Within DFT-r2SCAN, Hf6OsSb2 in P-62m is found to have a net magnetic moment of 0.0 μB/atom.
Ag2InRhF8 in P-1 was studied in r2SCAN+rVV10, where its density equals 5.75 g/cm³, its energy above competing phases equals 40 meV/atom and its cohesive energy equals 3.75 eV/atom.
Ho2CBi in P63/mmc was studied in DFT-PBEsol, where its logarithmic mean energy of the phonons that couple equals 5.5 meV, its London penetration depth without defects equals 59 nm, its coherence length without defects equals 1184 nm, its spread of the superconducting gap over the Fermi surface equals 206 % and its product of λ and the phonons' mean square energy equals 89 meV².
CsPd2H in Fd-3m, cubic was studied in PBEsol, harmonic, where its lowest optical phonon at Γ (negative if imaginary) by PBEsol equals 65 cm⁻¹, its highest phonon at Γ without the LO shift by PBEsol equals 1144 cm⁻¹, its lowest phonon among the waves that double the cell (negative if imaginary) by PBEsol equals 48 cm⁻¹, its most imaginary phonon (negative, or 0 if there is none) by PBEsol equals 0 cm⁻¹, its top of the phonon spectrum by PBEsol equals 1163 cm⁻¹ and its mean phonon frequency by PBEsol equals 332 cm⁻¹.
Within DFT-r2SCAN, Tl2Sr2O3 in I213 is found to have a formation energy of -1.9 eV/atom.
NaZnGe in P4/nmm, tetragonal was studied in DFT-PBEsol, where its volume equals 20 Å³/atom.
Within r2SCAN+rVV10, ordered GaPSe0.75S3.25 in P1, triclinic is found to have a volume of 24 Å³/atom.
CdGeO3 ilmenite in R-3, rhombohedral was studied in DFT-HSE06, where its theoretical least direct gap equals 3.52 eV.
Within DFT-r2SCAN, Zr6TcPb2 in P-62m is found to have a net magnetic moment of 0.0 μB/atom.
VRhSi in Pnma, orthorhombic was studied in DFT-r2SCAN, where its net magnetic moment equals 0.0 μB/atom.
Within DFT-r2SCAN, LiBiSe2 in Fd-3m, cubic is found to have an electronic permittivity of 10.47, a lowest optical vibration at Γ of 38 cm⁻¹, a highest vibration at Γ, with the longitudinal shift of 255 cm⁻¹ and a mean frequency of the polar vibrations of 58 cm⁻¹.
Within r2SCAN+rVV10, Hf4In3C2Cl2 in P-3m1 is found to have a net magnetic moment of 0.0 μB/atom.
NaCuTe in Pnma was studied in DFT-r2SCAN, where its formation energy equals -0.6 eV/atom.
Within r2SCAN+rVV10, Na3OBr in Pm-3m, cubic is found to have a density of 2.98 g/cm³, an energy above competing phases of -7 meV/atom and a cohesive energy of 3.12 eV/atom.
Within DFT-r2SCAN, CaY2Zn4Ge2 in P-3m1, trigonal is found to have a density of 5.57 g/cm³, an energy above competing phases of 46 meV/atom, a cohesive energy of 3.25 eV/atom and a states at Fermi level of 0.60 per eV per atom.
Within DFT-r2SCAN, ThPd2B2C in I4/mmm is found to have an energy above competing phases of 81 meV/atom and a states at Fermi level of 0.57 per eV per atom.